Ba2Cu2MnO5 in Cmmm, no. 65 by r2SCAN -> largest spin moment on one atom 4.160 μB
K2NbO6Ta in P4/mmm, no. 123, biaxially strained by +1% in the (110) plane by PET-MAD-S 1.6 (machine-learned potential) -> lowest optical phonon at the zone centre (negative if imaginary) -203.4 cm⁻¹
SnSi3C2Ge2 in Pmm2 by GFN1-xTB (tight binding) (remark: without LO-TO splitting) -> highest zone-center phonon frequency 663 cm-1
AsGa4P2Sb in Cm, no. 8 by LDA (remark: doubtful: the gap is so narrow that the bands may be inverted) -> mean electron effective mass 0.06 m_e
spinel tricobalt tetraselenide in Fd-3m, no. 227 by PW91 (remark: doubtful) -> net magnetic moment 0.0 μB/atom
TiWO5 in I4mm by r2SCAN -> formation energy -2.6 eV/atom
GeHf2NbO8 in C2/m, no. 12 by SevenNet-0 (machine-learned potential) -> volume 11 Å³/atom
Fe2RbS3 in Cmcm, no. 63, +1.6% [100] uniaxial strain by r2SCAN -> net magnetic moment 0.8 μB/atom
AsIn2Li2Sb3Sn2 in Fmm2, no. 42 by PBE -> calculated band gap 0.0 eV
I3PSc2 in P4/mmm, no. 123 by BLYP (remark: without LO-TO splitting) -> highest zone-center phonon frequency 234 cm-1
ordered W0.25Mo0.75S2 in Cm, no. 8 by r2SCAN+D3(BJ)-ATM -> bulk modulus 55 GPa
SnSi3C4 in P-43m, -1.6% uniaxial strain along [111] by r2SCAN -> mean electron effective mass 0.50 m_e
MoRu3Si3V2 in Amm2, no. 38 by BLYP -> volume 15 Å³/atom
TaW7 in P2/m by GFN1-xTB (tight binding) -> shear modulus (Hill average) 153.7 GPa, Young's modulus (Hill average) 396.1 GPa, Poisson's ratio (Hill average) 0.289, longitudinal speed of sound in a polycrystal 5.330 km/s, transverse speed of sound in a polycrystal 2.905 km/s, elastic Debye temperature 377.2 K
MnNi2Pt in Pmm2, no. 25 by LDA -> density of states within about 0.2 eV of the Fermi level 1.212 states/eV per atom, mean Fermi velocity 2.227 10⁵ m/s, spin polarisation near the Fermi level -0.07 %, largest spin moment on one atom 3.211 μB
silicon (Si) by GFN1-xTB (tight binding) -> Vickers hardness (empirical estimate) 7.100 GPa, longitudinal speed of sound in a polycrystal 8.316 km/s, transverse speed of sound in a polycrystal 4.708 km/s, elastic Debye temperature 556.4 K; vs measured: microindentation hardness = 1150 kgf/mm², longitudinal speed of sound = 8.43 km/s (approximate), transverse speed of sound = 5845 m/s (diamond, 298 K), Debye temperature = 647 K (calorimetric, low-temperature limit, T to 0 K)
In2NTe in R-3m, no. 166 by PET-OMat-S (machine-learned potential) -> volume 21 Å³/atom
As5Ga5InSb in P3m1, no. 156, biaxially strained by -1% in the (0001) plane by r2SCAN -> strain normal to the (0001) plane 0.420 %
K2LaLuS4 in C2/m, no. 12 by PBE -> mean distance from the K site to its 6 nearest neighbours 3.240 Å
L12 FePd3 in Pm-3m, +0.8% biaxial strain in the (110) plane by MACE-MPA-0 (machine-learned potential) -> energy relative to the unstrained cell 1.916 meV/atom, mean in-plane stress, positive in tension 2.567 GPa
rhombohedral vanadium(III) oxide, -1.2% [0001] uniaxial strain by PBEsol -> net magnetic moment 0.4 μB/atom
CuRhO2 in R-3m, at 6 GPa by PBEsol (remark: doubtful) -> mean Fermi velocity 3.417 10⁵ m/s
cobalt aluminide (CoAl) in R-3m, no. 166, biaxially strained by +0.5% in the (0001) plane by r2SCAN+rVV10 -> density of states within about 0.2 eV of the Fermi level 0.621 states/eV per atom, mean Fermi velocity 3.522 10⁵ m/s, spin polarisation near the Fermi level -48.99 %, largest spin moment on one atom 1.790 μB
ZnSnO2 in P4mm, at 2 GPa by rev-vdW-DF2 -> lattice constant a 3.863 Å, lattice constant c 4.252 Å, density 5.656 g/cm³, mean distance to the nearest neighbour 2.067 Å, shortest distance from Sn to its first shell of neighbours 2.229 Å, longest distance from Sn to its first shell of neighbours 2.229 Å
In2NSb in R3m, no. 160, +1.5% [11-20] uniaxial strain by r2SCAN (remark: doubtful) -> mean Fermi velocity 4.832 10⁵ m/s
C4CoSc3 in Immm, no. 71, biaxially strained by +4.5% in the (001) plane by optB88-vdW -> density of states within about 0.2 eV of the Fermi level 0.478 states/eV per atom
PbSiF6 in R-3, +1% biaxial strain in the (10-10) plane, other dimensions held by HSE06@PBE -> calculated band gap 7.3 eV
manganese metal (Mn) in Fm-3m, no. 225 by LAK -> calculated band gap 0.0 eV; vs measured: Mn (phase not stated): band gap = 0 eV (a metal, no gap)
InN5Sc2Y2 in I4/mmm, no. 139, under biaxial strain of -2.4% in the (001) plane, other dimensions fixed by PBEsol -> mean distance to the nearest neighbour 2.266 Å, shortest distance from Y to its first shell of neighbours 2.295 Å, longest distance from Y to its first shell of neighbours 2.502 Å
GaB5N6 in P-62m, -0.8% biaxial strain in the (11-20) plane by SevenNet-0+D3(BJ) (machine-learned potential) (remark: doubtful: it relaxed to a cell whose proportions differ from the given one's by over 8%) -> energy relative to the unstrained cell 1.056 meV/atom, mean in-plane stress, positive in tension -2.075 GPa
N4NbTa2Ti in P2/m, no. 10, P = 6 GPa by rSCAN -> density of states within about 0.2 eV of the Fermi level 0.416 states/eV per atom
Al2BiO6V in R3, no. 146 by PBE -> net magnetic moment 0.2 μB/atom